Relaxed structures from a DFT study of these cases:
- a C vacancy with added 2 H near the interface of SiO2 on the polar faces of 4H-SiC
- a C vacancy near the interface of SiO2 on the polar faces of 4H-SiC

They can include metastable forms and reference structures, such as a clean host or a free molecule. Learned potentials proposed many of the starting structures, and made any amorphous part.

A periodic cell (C90H10O63Si120, charge -1, net moment 1 μB), relaxed in r2SCAN:
283
Lattice="11.0972 0 0 -0.4268 11.089 0 -0.8096 0.6209 25.9901" pbc="T T T"
C 4.063 4.634 0.491
C 4.932 1.634 0.63
C 3.172 7.623 0.611
C 10.853 0.107 0.745
C 7.964 1.038 0.717
C 1.887 2.38 0.74
C 0.973 5.299 0.713
C 6.161 6.861 0.681
C 8.279 9.024 0.684
C 2.318 10.557 0.739
C 10.016 3.049 0.767
C 7.036 3.888 0.756
C 9.185 6.065 0.797
C 0.184 8.286 0.784
C 5.305 9.814 0.764
Si 3.626 2.897 1.22
Si 2.755 5.852 1.159
Si 6.599 2.173 1.329
Si 5.742 5.129 1.279
Si 7.856 7.319 1.339
Si 4.881 8.083 1.317
Si 1.895 8.816 1.327
Si 7.036 10.318 1.255
Si 4.035 11.04 1.345
Si 1.461 0.659 1.364
Si 0.607 3.576 1.37
Si 8.74 4.317 1.373
Si -0.224 6.583 1.422
Si 9.985 9.496 1.365
Si 9.636 1.361 1.478
C 3.622 2.897 3.142
C 2.753 5.843 3.108
C 1.47 0.666 3.241
C 6.6 2.15 3.212
C 0.62 3.606 3.244
C 8.74 4.358 3.241
C 5.733 5.112 3.174
C 7.878 7.318 3.219
C 4.883 8.068 3.196
C 1.904 8.802 3.212
C 10.002 9.519 3.244
C 7.039 10.308 3.172
C 4.037 11.032 3.219
C 9.609 1.383 3.308
C -0.22 6.57 3.273
Si 6.175 0.425 3.84
Si 3.186 1.176 3.839
Si 5.314 3.387 3.822
Si 2.341 4.126 3.806
Si 7.442 5.593 3.844
Si 4.452 6.338 3.812
Si 1.498 7.07 3.841
Si 6.594 8.569 3.827
Si 3.607 9.298 3.844
Si 0.214 1.893 3.911
Si 8.31 2.633 3.866
Si 10.449 4.842 3.882
Si 9.584 7.803 3.881
Si 0.622 10.025 3.871
Si 8.729 10.749 3.889
C 6.174 0.415 5.725
C 3.187 1.171 5.736
C 8.318 2.636 5.733
C 5.319 3.383 5.714
C 2.343 4.128 5.71
C 7.447 5.596 5.732
C 4.457 6.34 5.713
C 1.494 7.071 5.733
C 6.592 8.565 5.725
C 3.607 9.289 5.728
C 0.207 1.895 5.783
C 10.449 4.849 5.757
C 9.587 7.807 5.761
C 0.625 10.03 5.763
C 8.726 10.755 5.768
Si 6.612 2.145 6.329
Si 1.488 0.669 6.404
Si 9.584 1.397 6.385
Si 3.614 2.899 6.359
Si 0.646 3.627 6.382
Si 8.735 4.361 6.367
Si 5.734 5.109 6.356
Si 2.765 5.843 6.377
Si -0.214 6.577 6.371
Si 7.867 7.327 6.363
Si 4.886 8.062 6.366
Si 1.909 8.794 6.383
Si 10.013 9.533 6.399
Si 7.015 10.28 6.393
Si 4.035 11.008 6.351
C 6.621 2.144 8.179
C 3.619 2.896 8.248
C 8.738 4.359 8.238
C 5.731 5.113 8.235
C -0.212 6.582 8.243
C 7.864 7.337 8.236
C 4.027 10.991 8.225
C 1.488 0.673 8.293
C 9.579 1.396 8.255
C 0.656 3.626 8.258
C 2.762 5.839 8.27
C 4.886 8.062 8.259
C 1.906 8.793 8.269
C 10.012 9.541 8.279
C 7.01 10.288 8.283
Si 4.917 1.637 8.745
Si 6.997 3.859 8.841
Si 9.162 6.113 8.835
Si 7.865 0.934 8.927
Si 1.935 2.404 8.947
Si 10.046 3.11 8.858
Si 4.042 4.61 8.926
Si 1.057 5.346 8.915
Si 6.165 6.831 8.895
Si 3.186 7.563 8.92
Si 0.195 8.301 8.905
Si 8.293 9.056 8.91
Si 5.301 9.786 8.92
Si 2.333 10.516 8.92
Si -0.66 11.275 8.918
H 5.186 1.591 10.214
C 10.057 3.104 10.717
C 6.992 3.863 10.687
C 9.156 6.122 10.683
C 7.833 0.962 10.834
C 1.96 2.426 10.846
C 4.038 4.653 10.823
C 1.05 5.347 10.822
C 6.167 6.837 10.792
C 3.18 7.572 10.825
C 0.173 8.288 10.793
C 8.284 9.066 10.801
C 5.293 9.78 10.825
C 2.291 10.478 10.804
C -0.671 11.291 10.806
Si 8.726 4.351 11.12
Si 1.488 0.69 11.415
H 4.119 1.309 11.447
Si 5.774 5.092 11.398
Si -0.267 6.559 11.404
Si 7.879 7.312 11.394
Si 1.872 8.782 11.427
Si 10.006 9.556 11.401
Si 6.996 10.317 11.443
Si 9.555 1.443 11.457
Si 0.629 3.617 11.463
Si 2.76 5.846 11.463
Si 4.891 8.057 11.471
Si 6.468 2.226 11.556
Si 3.733 2.938 11.611
Si 3.968 10.9 11.583
C 8.736 4.336 12.849
C 1.486 0.68 13.28
C 5.816 5.078 13.295
C -0.288 6.538 13.306
C 7.899 7.278 13.292
C 1.869 8.79 13.309
C 10.012 9.565 13.274
C 7.013 10.285 13.336
C 9.587 1.456 13.437
C 0.567 3.629 13.42
C 2.777 5.858 13.376
C 4.912 8.048 13.419
C 6.651 2.183 13.509
C 4.006 10.936 13.496
C 3.576 2.941 13.576
Si 7.642 5.443 13.819
Si 8.364 2.883 13.931
Si 10.2 4.8 13.864
Si 4.548 6.294 13.938
Si 1.415 7.069 13.911
Si 9.594 7.82 13.855
Si 0.616 10.048 13.895
Si 8.723 10.787 13.935
Si 6.166 0.425 13.998
Si 3.165 1.148 14.003
Si 0.226 1.877 13.994
Si 5.357 3.412 14.023
Si 6.655 8.531 13.966
Si 2.24 4.196 14.08
Si 3.545 9.196 14.074
C 8.757 4.444 15.176
H 1.255 7.139 15.36
O 9.533 7.955 15.492
O 0.658 10.21 15.549
O 6.053 0.374 15.625
O 2.946 1.02 15.639
O 4.754 6.177 15.581
O 6.977 8.566 15.607
O 8.725 10.525 15.574
O 0.414 1.659 15.666
O 5.536 3.66 15.659
O 1.939 4.513 15.695
O 3.3 8.896 15.688
Si 8.475 9.013 16.135
Si 1.512 0.545 16.236
H 8.752 4.509 16.261
Si 5.162 4.943 16.559
H 10.383 1.757 17.079
Si 2.365 5.133 17.13
Si 6.208 0.733 17.167
O 2.4 6.748 17.171
Si 3.058 8.231 17.151
O 7.43 1.776 17.331
O 3.852 4.577 17.441
O 6.235 5.333 17.705
O 8.727 8.961 17.71
O 4.872 1.453 17.763
O 4.525 8.165 17.825
O 1.195 11.511 17.844
O 6.062 10.408 17.928
O 10.008 1.559 17.952
O 2.087 9.115 18.104
Si 8.591 2.161 18.382
O 1.473 4.562 18.359
O 8.69 3.783 18.529
O 8.93 6.488 18.716
Si 5.555 9.06 18.672
Si 8.371 7.995 18.949
Si 1.464 10.341 18.954
O 6.762 8.068 19.088
Si 4.551 2.214 19.158
O 2.986 2.59 19.308
Si 5.861 5.05 19.292
O 5.477 3.488 19.431
Si 8.681 5.082 19.495
Si 1.871 3.687 19.673
O 0.049 10.029 19.661
O 8.158 1.456 19.779
H 4.81 5.926 19.802
O 4.815 9.537 20.016
O 0.52 2.979 20.228
O 7.215 5.234 20.168
O 2.483 10.693 20.191
O 4.971 1.16 20.304
O 9.036 8.597 20.283
O 9.795 4.87 20.644
Si 4.038 10.769 20.687
Si 10.078 9.701 20.823
O 2.425 4.642 20.895
Si 8.658 1.174 21.28
Si -0.53 3.606 21.305
O 9.243 10.995 21.325
O 9.501 2.486 21.74
O 1.048 6.706 21.747
O -0.239 9.035 22.079
O 7.338 0.935 22.208
Si 1.64 5.254 22.179
O 4.499 10.677 22.241
O 0.392 4.233 22.507
Si 0.19 7.644 22.751
Si 5.615 11.528 23.069
O 9.961 6.8 23.191
O 2.522 5.526 23.51
O 5.226 1.583 23.834
O 1.139 7.919 24.04
O 8.834 4.461 24.085
O 4.091 3.703 24.205
O 2.621 1.579 24.348
O 9.778 2.035 24.307
O 5.079 5.989 24.295
O 3.936 8.179 24.253
O 6.676 8.248 24.259
O 2.388 10.113 24.318
O 8.707 10.379 24.316
O 6.159 10.653 24.301
O 0.001 11.233 24.315
Si 9.59 5.878 24.459
Si 3.675 5.181 24.6
Si 4.069 2.209 24.742
Si 5.322 7.512 24.806
Si 2.442 8.559 24.756
Si 7.317 9.67 24.824
Si 1.5 11.316 24.889
Si 9.635 11.625 24.874
Si 8.804 3.122 25.033
O 7.455 2.136 25.307
O -0.093 5.667 25.271
O 8.547 6.767 25.337
H 0.994 3.012 25.636
H 6.259 4.499 25.651
H -0.649 8.86 25.679
H 4.464 10.444 25.662

A periodic cell (C90H10O63Si120), relaxed in r2SCAN:
283
Lattice="11.0972 0 0 -0.4268 11.089 0 -0.8096 0.6209 25.9901" pbc="T T T"
C 4.061 4.63 0.491
C 4.929 1.629 0.629
C 3.171 7.618 0.612
C 10.849 0.102 0.744
C 7.96 1.033 0.717
C 1.884 2.375 0.739
C 0.971 5.294 0.713
C 6.16 6.856 0.682
C 8.277 9.018 0.686
C 2.316 10.552 0.737
C 10.012 3.044 0.768
C 7.033 3.883 0.758
C 9.183 6.06 0.8
C 0.181 8.28 0.785
C 5.303 9.807 0.764
Si 3.624 2.893 1.215
Si 2.754 5.847 1.155
Si 6.596 2.168 1.326
Si 5.739 5.124 1.277
Si 7.854 7.314 1.339
Si 4.879 8.076 1.315
Si 1.893 8.81 1.323
Si 7.034 10.312 1.251
Si 4.032 11.034 1.339
Si 1.457 0.653 1.357
Si 0.604 3.571 1.365
Si 8.737 4.311 1.372
Si -0.226 6.578 1.421
Si 9.982 9.491 1.362
Si 9.633 1.355 1.475
C 3.619 2.893 3.141
C 2.752 5.838 3.11
C 1.465 0.659 3.237
C 6.596 2.146 3.213
C 0.617 3.602 3.243
C 8.737 4.353 3.244
C 5.73 5.107 3.178
C 7.875 7.313 3.223
C 4.881 8.061 3.198
C 1.901 8.796 3.211
C 9.999 9.513 3.245
C 7.035 10.303 3.173
C 4.034 11.026 3.218
C 9.604 1.379 3.309
C -0.222 6.566 3.275
Si 6.173 0.421 3.834
Si 3.181 1.17 3.827
Si 5.31 3.383 3.818
Si 2.338 4.122 3.799
Si 7.439 5.588 3.843
Si 4.45 6.333 3.812
Si 1.497 7.063 3.838
Si 6.591 8.565 3.825
Si 3.604 9.29 3.835
Si 0.21 1.888 3.903
Si 8.306 2.628 3.863
Si 10.446 4.838 3.877
Si 9.581 7.797 3.879
Si 0.618 10.018 3.864
Si 8.726 10.745 3.885
C 6.17 0.413 5.725
C 3.179 1.163 5.725
C 8.313 2.633 5.738
C 5.314 3.378 5.718
C 2.339 4.124 5.709
C 7.443 5.592 5.738
C 4.457 6.336 5.722
C 1.495 7.062 5.738
C 6.59 8.563 5.73
C 3.602 9.278 5.72
C 0.202 1.891 5.78
C 10.447 4.845 5.757
C 9.585 7.801 5.764
C 0.62 10.02 5.762
C 8.723 10.752 5.77
Si 6.607 2.143 6.324
Si 3.603 2.89 6.34
Si 4.026 10.996 6.324
Si 1.48 0.661 6.388
Si 9.581 1.394 6.377
Si 0.642 3.623 6.372
Si 8.735 4.36 6.361
Si 5.731 5.104 6.358
Si 2.767 5.834 6.379
Si -0.214 6.572 6.367
Si 7.864 7.324 6.362
Si 4.884 8.063 6.366
Si 1.907 8.786 6.377
Si 10.008 9.527 6.394
Si 7.011 10.279 6.389
C 6.616 2.147 8.194
C 3.604 2.877 8.234
C 8.743 4.362 8.24
C 5.73 5.106 8.25
C -0.207 6.577 8.245
C 7.859 7.335 8.242
C 4.012 10.981 8.191
C 1.474 0.663 8.281
C 9.577 1.397 8.256
C 0.653 3.622 8.253
C 2.772 5.822 8.286
C 4.884 8.07 8.27
C 1.906 8.784 8.271
C 10.005 9.534 8.282
C 7.004 10.294 8.29
Si 4.904 1.619 8.692
Si 7.012 3.867 8.835
Si 9.167 6.121 8.831
Si 7.868 0.938 8.912
Si 1.915 2.388 8.923
Si 10.047 3.112 8.852
Si 4.045 4.568 8.931
Si 1.061 5.34 8.914
Si 6.157 6.836 8.897
Si 3.19 7.553 8.921
Si 0.195 8.298 8.903
Si 8.283 9.055 8.909
Si 5.287 9.809 8.923
Si 2.324 10.514 8.9
Si -0.67 11.266 8.908
H 4.925 1.436 10.141
C 10.061 3.111 10.718
C 7.059 3.927 10.69
C 9.178 6.154 10.685
C 7.859 0.969 10.841
C 1.886 2.388 10.831
C 4.062 4.479 10.849
C 1.062 5.338 10.827
C 6.143 6.858 10.799
C 3.192 7.54 10.831
C 0.18 8.297 10.796
C 8.26 9.072 10.807
C 5.239 9.903 10.843
C 2.267 10.491 10.793
C -0.696 11.275 10.804
Si 8.782 4.403 11.127
Si 1.442 0.662 11.418
Si 5.771 5.094 11.408
Si -0.244 6.572 11.409
Si 7.871 7.318 11.401
Si 1.884 8.777 11.43
Si 9.993 9.546 11.406
Si 9.596 1.445 11.468
H 5.335 2.269 11.459
Si 0.617 3.621 11.468
Si 2.787 5.786 11.47
Si 4.874 8.114 11.479
Si 6.977 10.325 11.457
Si 6.807 2.326 11.597
Si 3.57 2.707 11.642
Si 3.84 11.107 11.588
C 8.765 4.345 12.858
C 1.49 0.676 13.286
C 5.831 5.082 13.297
C -0.271 6.546 13.312
C 7.906 7.283 13.299
C 1.883 8.797 13.309
C 10.016 9.565 13.277
C 7.02 10.295 13.346
C 9.604 1.461 13.449
C 0.585 3.628 13.427
C 2.798 5.849 13.377
C 4.92 8.064 13.423
C 6.697 2.204 13.508
C 4.015 10.97 13.493
C 3.592 2.918 13.576
Si 7.658 5.451 13.824
Si 10.227 4.812 13.876
Si 4.563 6.304 13.942
Si 1.437 7.073 13.911
Si 9.603 7.824 13.865
Si 0.62 10.044 13.905
Si 8.734 10.787 13.947
Si 6.181 0.433 14.012
Si 3.17 1.14 14.038
Si 0.242 1.875 14.011
Si 8.413 2.902 13.968
Si 5.374 3.425 14.03
Si 6.663 8.537 13.979
Si 2.257 4.198 14.09
Si 3.558 9.212 14.075
C 8.775 4.449 15.189
H 1.282 7.136 15.358
O 9.539 7.956 15.498
O 6.054 0.418 15.626
O 4.782 6.181 15.578
O 6.987 8.574 15.613
O 0.651 10.207 15.555
O 8.734 10.528 15.581
O 2.938 1.008 15.663
O 0.42 1.66 15.676
O 5.542 3.659 15.657
O 1.958 4.505 15.696
O 3.306 8.916 15.685
Si 8.485 9.016 16.151
Si 1.503 0.535 16.261
H 8.765 4.508 16.274
Si 5.177 4.947 16.567
H 10.397 1.783 17.111
Si 2.377 5.138 17.135
Si 6.219 0.749 17.181
O 2.416 6.753 17.151
Si 3.067 8.242 17.151
O 7.445 1.788 17.33
O 3.863 4.582 17.436
O 6.252 5.327 17.706
O 8.742 8.965 17.721
O 4.883 1.462 17.775
O 4.535 8.175 17.813
O 6.076 10.41 17.909
O 1.183 11.503 17.862
O 10.012 1.555 17.969
O 2.09 9.118 18.101
Si 8.597 2.167 18.398
O 1.48 4.572 18.357
O 8.702 3.789 18.532
O 8.938 6.491 18.718
Si 5.564 9.068 18.666
Si 8.377 7.996 18.96
Si 1.463 10.331 18.972
O 6.767 8.07 19.077
Si 4.552 2.222 19.172
O 2.987 2.599 19.3
Si 5.872 5.055 19.299
O 5.481 3.495 19.438
Si 8.693 5.087 19.504
Si 1.872 3.695 19.676
O 0.049 10.01 19.67
O 8.15 1.458 19.785
H 4.82 5.938 19.792
O 4.823 9.552 20.003
O 0.521 2.986 20.224
O 7.225 5.239 20.173
O 2.485 10.686 20.201
O 4.963 1.167 20.318
O 9.029 8.597 20.298
O 9.804 4.876 20.65
Si 4.041 10.77 20.694
Si 10.076 9.699 20.837
O 2.428 4.649 20.894
Si 8.658 1.176 21.287
Si -0.525 3.608 21.309
O 9.246 11 21.326
O 9.502 2.49 21.738
O 1.045 6.707 21.749
O -0.243 9.036 22.093
O 7.341 0.934 22.215
Si 1.643 5.258 22.181
O 4.508 10.667 22.243
O 0.4 4.23 22.51
Si 0.186 7.641 22.758
Si 5.617 11.524 23.074
O 9.958 6.795 23.193
O 2.525 5.53 23.51
O 5.223 1.578 23.834
O 1.135 7.912 24.048
O 8.829 4.456 24.086
O 4.086 3.699 24.204
O 2.618 1.574 24.348
O 9.771 2.028 24.306
O 5.083 5.981 24.298
O 3.935 8.172 24.255
O 6.676 8.243 24.259
O 2.388 10.107 24.317
O 8.706 10.37 24.316
O 6.159 10.651 24.309
O -0.002 11.228 24.315
Si 9.586 5.873 24.46
Si 3.676 5.177 24.598
Si 4.066 2.205 24.738
Si 5.323 7.506 24.804
Si 2.441 8.553 24.754
Si 7.316 9.663 24.824
Si 1.497 11.31 24.885
Si 9.632 11.619 24.87
Si 8.8 3.117 25.031
O 7.45 2.132 25.309
O -0.097 5.66 25.273
O 8.544 6.762 25.341
H 0.992 3.008 25.634
H 6.256 4.496 25.653
H -0.653 8.854 25.68
H 4.462 10.437 25.662

A periodic cell (C90H10O63Si120, charge +1, net moment 1 μB), relaxed in r2SCAN:
283
Lattice="11.0972 0 0 -0.4268 11.089 0 -0.8096 0.6209 25.9901" pbc="T T T"
C 4.062 4.639 0.491
C 4.93 1.638 0.63
C 3.173 7.629 0.611
C 10.851 0.112 0.745
C 7.961 1.042 0.716
C 1.884 2.385 0.739
C 0.972 5.304 0.71
C 6.161 6.866 0.682
C 8.279 9.026 0.687
C 2.317 10.562 0.738
C 10.011 3.053 0.767
C 7.033 3.892 0.758
C 9.184 6.069 0.799
C 0.184 8.29 0.787
C 5.304 9.817 0.766
Si 2.755 5.858 1.147
Si 3.625 2.902 1.21
Si 7.035 10.321 1.247
Si 6.596 2.177 1.322
Si 5.74 5.134 1.272
Si 7.855 7.322 1.335
Si 4.88 8.086 1.312
Si 1.896 8.821 1.321
Si 4.033 11.044 1.337
Si 1.458 0.663 1.355
Si 0.603 3.581 1.359
Si 8.738 4.32 1.369
Si -0.224 6.587 1.418
Si 9.984 9.5 1.359
Si 9.634 1.365 1.473
C 3.618 2.903 3.142
C 2.75 5.851 3.106
C 1.468 0.67 3.24
C 6.597 2.153 3.214
C 0.614 3.612 3.242
C 8.736 4.36 3.246
C 5.73 5.116 3.177
C 7.877 7.321 3.223
C 4.881 8.072 3.201
C 1.905 8.808 3.214
C 10.002 9.523 3.246
C 7.037 10.311 3.173
C 4.036 11.036 3.22
C 9.604 1.388 3.312
C -0.221 6.575 3.276
Si 6.175 0.429 3.83
Si 3.184 1.18 3.825
Si 5.312 3.391 3.81
Si 2.333 4.136 3.787
Si 7.439 5.596 3.837
Si 4.449 6.342 3.803
Si 1.497 7.077 3.833
Si 6.593 8.572 3.818
Si 3.607 9.305 3.838
Si 0.212 1.898 3.899
Si 8.304 2.636 3.862
Si 10.444 4.847 3.874
Si 9.583 7.807 3.873
Si 0.62 10.029 3.861
Si 8.728 10.752 3.879
C 6.176 0.416 5.728
C 3.185 1.176 5.732
C 8.308 2.636 5.747
C 5.314 3.385 5.715
C 2.329 4.144 5.695
C 7.442 5.597 5.738
C 4.455 6.343 5.718
C 1.492 7.082 5.738
C 6.592 8.566 5.727
C 3.609 9.298 5.737
C 0.204 1.901 5.783
C 10.439 4.855 5.762
C 9.585 7.811 5.762
C 0.624 10.034 5.765
C 8.727 10.757 5.768
Si 6.6 2.142 6.324
Si 3.594 2.916 6.316
Si 5.731 5.111 6.345
Si 4.039 11.019 6.34
Si 1.487 0.673 6.386
Si 9.584 1.397 6.371
Si 0.637 3.636 6.363
Si 8.726 4.363 6.361
Si 2.76 5.852 6.362
Si -0.217 6.584 6.361
Si 7.867 7.329 6.352
Si 4.887 8.066 6.355
Si 1.91 8.805 6.376
Si 10.014 9.535 6.387
Si 7.019 10.279 6.378
C 6.6 2.13 8.211
C 3.581 2.926 8.193
C 5.728 5.107 8.245
C -0.212 6.589 8.247
C 7.865 7.333 8.238
C 4.043 11.013 8.244
C 1.49 0.678 8.291
C 9.581 1.393 8.255
C 0.642 3.636 8.252
C 8.726 4.356 8.255
C 2.757 5.852 8.272
C 4.891 8.065 8.263
C 1.916 8.81 8.282
C 10.018 9.54 8.28
C 7.02 10.28 8.286
Si 4.86 1.687 8.715
Si 10.041 3.109 8.846
Si 6.985 3.845 8.831
Si 9.163 6.114 8.826
Si 7.876 0.918 8.9
Si 1.916 2.415 8.903
Si 4.026 4.614 8.897
Si 1.052 5.354 8.904
Si 6.169 6.827 8.886
Si 3.192 7.571 8.911
Si 0.206 8.309 8.897
Si 8.306 9.044 8.9
Si 5.316 9.784 8.907
Si 2.353 10.539 8.904
Si -0.654 11.269 8.904
H 4.673 1.904 10.178
C 10.052 3.089 10.716
C 6.938 3.779 10.706
C 9.159 6.103 10.682
C 7.899 0.9 10.832
C 1.914 2.423 10.829
C 4.028 4.633 10.822
C 1.05 5.349 10.822
C 6.179 6.801 10.793
C 3.2 7.575 10.828
C 0.214 8.307 10.796
C 8.317 9.032 10.804
C 5.344 9.742 10.829
C 2.401 10.576 10.816
C -0.637 11.271 10.806
Si 8.73 4.335 11.116
Si 1.502 0.694 11.427
Si 5.759 5.071 11.411
Si -0.254 6.565 11.406
Si 7.89 7.286 11.401
Si 1.918 8.806 11.437
Si 10.031 9.542 11.41
H 5.402 1.099 11.501
Si 9.625 1.419 11.47
Si 0.602 3.635 11.467
Si 2.751 5.857 11.47
Si 4.914 8.017 11.48
Si 7.051 10.249 11.46
Si 6.756 2.139 11.592
Si 3.521 3.011 11.613
Si 4.078 10.833 11.615
C 8.728 4.324 12.843
C 1.491 0.681 13.282
C 5.812 5.068 13.292
C -0.285 6.536 13.309
C 7.904 7.262 13.299
C 1.885 8.799 13.311
C 10.025 9.556 13.28
C 7.03 10.268 13.348
C 0.561 3.628 13.421
C 2.778 5.861 13.38
C 4.922 8.041 13.427
C 9.595 1.446 13.452
C 6.635 2.161 13.468
C 4.028 10.949 13.482
C 3.563 2.942 13.554
Si 7.635 5.434 13.82
Si 8.384 2.882 13.943
Si 10.197 4.799 13.863
Si 1.417 7.076 13.919
Si 9.598 7.814 13.87
Si 0.623 10.048 13.909
Si 6.188 0.396 14.033
Si 3.162 1.145 14.008
Si 0.237 1.876 14.017
Si 5.347 3.417 14.017
Si 4.549 6.288 13.953
Si 6.668 8.511 13.99
Si 8.742 10.768 13.958
Si 2.22 4.215 14.1
Si 3.552 9.181 14.092
C 8.737 4.422 15.173
H 1.258 7.161 15.366
O 9.538 7.944 15.5
O 6.066 0.395 15.636
O 2.963 1.013 15.632
O 5.533 3.631 15.639
O 4.779 6.154 15.579
O 6.989 8.555 15.618
O 0.669 10.217 15.553
O 8.737 10.512 15.586
O 0.443 1.667 15.673
O 1.915 4.522 15.698
O 3.314 8.909 15.693
Si 8.486 9.002 16.164
Si 1.53 0.544 16.259
H 8.726 4.468 16.259
Si 5.168 4.914 16.566
H 10.417 1.798 17.133
Si 2.363 5.131 17.145
O 2.422 6.746 17.148
Si 6.226 0.734 17.2
Si 3.072 8.233 17.169
O 7.453 1.774 17.326
O 3.845 4.546 17.413
O 6.245 5.296 17.697
O 8.744 8.953 17.729
O 4.885 1.45 17.773
O 4.543 8.165 17.815
O 6.082 10.395 17.919
O 1.217 11.508 17.855
O 10.017 1.537 17.973
O 2.09 9.115 18.101
Si 8.604 2.157 18.402
O 1.476 4.565 18.367
O 8.711 3.78 18.517
O 8.942 6.48 18.713
Si 5.57 9.053 18.682
Si 8.384 7.982 18.971
Si 1.468 10.331 18.976
O 6.772 8.055 19.086
Si 4.55 2.207 19.175
O 2.987 2.589 19.299
Si 5.876 5.037 19.299
O 5.48 3.479 19.434
Si 8.701 5.074 19.499
Si 1.874 3.684 19.688
O 0.044 10.021 19.655
O 8.148 1.455 19.786
H 4.823 5.925 19.781
O 4.819 9.534 20.012
O 0.525 2.971 20.232
O 7.231 5.222 20.163
O 2.486 10.676 20.206
O 4.967 1.149 20.314
O 9.043 8.586 20.301
O 9.811 4.864 20.644
Si 4.042 10.757 20.704
Si 10.082 9.7 20.834
O 2.431 4.642 20.899
Si 8.657 1.171 21.29
Si -0.522 3.599 21.316
O 9.245 10.995 21.32
O 9.501 2.484 21.741
O 1.048 6.705 21.748
O -0.224 9.041 22.084
O 7.339 0.928 22.215
Si 1.643 5.256 22.184
O 4.51 10.66 22.25
O 0.401 4.228 22.513
Si 0.194 7.645 22.754
Si 5.618 11.523 23.078
O 9.961 6.806 23.191
O 2.526 5.531 23.512
O 5.221 1.579 23.832
O 1.141 7.918 24.045
O 8.828 4.467 24.086
O 4.099 3.707 24.207
O 2.617 1.588 24.35
O 9.772 2.038 24.307
O 5.085 5.992 24.299
O 3.939 8.184 24.254
O 6.681 8.25 24.26
O 2.39 10.119 24.317
O 8.709 10.379 24.317
O 6.16 10.659 24.318
O -0.001 11.237 24.315
Si 9.587 5.883 24.457
Si 3.68 5.185 24.595
Si 4.068 2.212 24.736
Si 2.444 8.564 24.75
Si 5.325 7.517 24.802
Si 7.32 9.67 24.823
Si 1.499 11.321 24.883
Si 9.633 11.629 24.869
Si 8.798 3.127 25.027
O 7.448 2.141 25.309
O -0.096 5.666 25.272
O 8.549 6.772 25.342
H 0.992 3.017 25.634
H 6.257 4.504 25.653
H -0.648 8.863 25.682
H 4.462 10.446 25.663
